Simulation summary

trigonal ordered Ga0.5Al0.5Sb in P3m1 was studied in PBEsol (remark: without LO-TO splitting), where its highest optical phonon frequency at Γ equals 316 1/cm.
monoclinic ordered W0.25Mo0.75 in P2/m was studied in SevenNet-l3i5 (machine-learned potential) (remark: without LO-TO splitting), where its highest optical phonon frequency at Γ equals 212 1/cm.
cubic Na3VSe4 in I-43m was studied in PET-MAD-S 1.6 (machine-learned potential) (remark: without LO-TO splitting), where its highest optical phonon frequency at Γ equals 357 1/cm.
Within PBE+rVV10L, fluorite-type CoSi2 in Fm-3m (+1.5% uniaxial strain along [001], other dimensions held) (remark: without LO-TO splitting) is found to have a highest optical phonon frequency at Γ of 326 1/cm.